Calculations on a lattice Se atom given an initial recoil energy in WSe2 (2H phase, CN = 3 (W), 150-atom supercell, T = 0 K, r2SCAN+rVV10 lattice parameters, v₀ ∥ [0.8 -1 0.2 -0.14], 60° from a bond axis, miss distance 1.5 Å to the Se atom 3.0 Å ahead, single MD trajectory, 15.7 eV PKA) with RPBE on r²SCAN geometries (remark: not checked against measurements) yield an energy stored in the relaxed damage of 6.58 eV.